First-principles data

Compound & Symmetry & Case & Functional & Calculated bandgap energy [eV] \\
\hline
(100)-oriented Ba2HgSbBi surface & No. 36 & 4.9-Å-thick slab & WC & 1.0 \\
(100)-oriented Zr2ZnN surface & No. 63 & 6.5-Å-thick slab & r2SCAN+SOC & 0.0 \\
Pt3Cu & - & (110)-oriented slab, t_film ≈ 10 Å, surface ∥ parent {100}_cubic, outermost Pt → Ti & HSE06 & 0.0 \\
(11-20)-oriented V2CS surface & No. 166 & 7.6-Å-thick slab & PBEsol & 0.0 \\